DFT results

intermetallic IrRh2Sn (100) (space group I4/mmm), d_slab = 7.9 Å; GGA-PBE; work function: 4.67 eV
copper monoxide (101) (space group P42/mmc), d_slab = 5.1 Å; rev-vdW-DF2; work function: 5.81 eV; vs lab value: CuO (C2/c): work function 5.34 eV (photoemission)
rutile VO2 (space group P42/mnm), (100) surface, 6.8 Å film; GGA-PBEsol; work function: 5.71 eV; vs lab value: VO2 (P21/c): work function 4.81 eV
Cu (space group Fm-3m), (001) surface, 7.1 Å film; DFT-LDA; work function: 4.93 eV; vs lab value: work function 4.6 eV (single crystal, (001) face)
L12 MnPt3 (space group Pm-3m), (111) surface, 11.3 Å film; r²SCAN; work function: 5.15 eV
NiSi2 (space group Fm-3m), (111) surface, 9.3 Å film; GGA-PBE; work function: 4.50 eV; vs lab value: NiSi2 (Fm-3m): work function 5.03 eV
fluorite-type PtSn2 (111) (space group Fm-3m), d_slab = 7.4 Å; AM05; work function: 4.17 eV
IrPd2NiGe2 (space group P4/nmm), (100) surface, 7.4 Å film; GGA-PBEsol; work function: 4.80 eV
ZrTiN (zirconium titanium nitride) (space group Pmn21), (100) face, d_slab = 4.7 Å; DFT-LDA; work function: 3.64 eV
BaMnGe (barium manganese germanide) (space group P4/nmm), (100) face, d_slab = 9.9 Å; DFT-LDA (remark: doubtful: this method may have relaxed the cell to another structure than the given one); work function: 2.77 eV
fcc cobalt metal (110), d_slab = 6.2 Å; GGA-PBE; work function: 4.49 eV; vs lab value: Co (fcc, Fm-3m): work function 5 eV
ZrSnSe4 (zirconium tin selenide) (space group P2/m), freestanding sheet, 2-layer; DFT-LDA; work function: 5.97 eV